{"compound": "MnPt2Zn8(010) surface", "space_group": "Immm", "system": "d_slab = 3.5 Å", "method": "DFT-HSE06", "remark": "not the ground state", "work function [eV]": 4.16}
{"compound": "OsAl", "system": "(110) film, thickness ≈ 11 Å", "method": "DFT-PBEsol", "work function [eV]": 5.01}
{"compound": "CoWP2", "space_group": "P63/mmc", "system": "(11-20) surface, 6.5 Å film", "method": "N12", "work function [eV]": 4.71}
{"compound": "Sc5Co4Cu(101) surface", "space_group": "P4/mmm", "system": "d_slab = 12.0 Å", "method": "HSE12s", "work function [eV]": 3.29}
{"compound": "Sc2Ag2C", "system": "(11-20) film, thickness: approx. 10 Å, indexing: ordered cell", "method": "BEEF-vdW", "work function [eV]": 3.32}
{"compound": "MnNi3(100) surface", "space_group": "I4/mmm", "system": "d_slab = 3.5 Å", "method": "PBEsol+SOC", "remark": "not the ground state", "work function [eV]": 4.58}
{"compound": "arsenopyrite-type FeAsSe(010) surface", "system": "d_slab = 11.6 Å", "method": "DFT-PBEsol", "work function [eV]": 4.70}
{"compound": "CaLaS2(110) surface", "space_group": "P4/mmm", "system": "d_slab = 17.2 Å", "method": "r2SCAN+SOC", "work function [eV]": 1.91}
{"compound": "Sc5S2(001) surface", "space_group": "C2/c", "system": "d_slab = 6.2 Å", "method": "DFT-PBEsol", "work function [eV]": 3.31}
{"compound": "W3Cr", "space_group": "Fm-3m", "system": "(110) surface, 6.5 Å film", "method": "DFT-r2SCAN", "work function [eV]": 4.90}
{"compound": "Zr6C5", "space_group": "C2/m", "system": "(110) surface, 4.7 Å film", "method": "DFT-HSE06", "work function [eV]": 2.72}
{"compound": "TiNbVIr(110) surface", "space_group": "F-43m", "system": "d_slab = 10.9 Å", "method": "DFT (LDA)", "work function [eV]": 4.14}